First-principles data

YbGdCu4 (space group I-4m2) by PBEsol+SOC (remark: doubtful: the reference from which the result counts may be unsound) → ΔE_mix vs. Fd-3m YbCu2 and Fd-3m GdCu2 -7.795 meV/atom
Co4Ni (space group I4/m) by r²SCAN → near-Fermi-level density of states (DOS, window half-width ≈ 0.2 eV) 0.906 states/eV per atom, spin polarization P close to the Fermi level -71.68 %, highest spin moment of any atom 1.860 Bohr magnetons
Ac2SiBr2, neutral Si-on-Br antisite in a sheet, 35-atom cell, from the pure elements by r²SCAN+D4 (remark: doubtful: it includes the strain energy of another functional's geometry) → energy of formation 4.3 eV
V4MoPt5 (space group P4/mmm), Au substituting for Pt (site 2 of 3), 20% Au by HSE → near-Fermi-level density of states (DOS, window half-width ≈ 0.4 eV) 0.517 states/eV per atom